{"compound": "α-quartz germania", "space_group": "P3221", "observed": "a = 4.972, c = 5.648 Å (quartz type), density 4.228 g/cm³ (hexagonal, α-quartz type)", "method": "PBE", "a [Å]": 5.088, "cell parameter along the c axis [Å]": 5.766, "density [g/cc]": 4.031}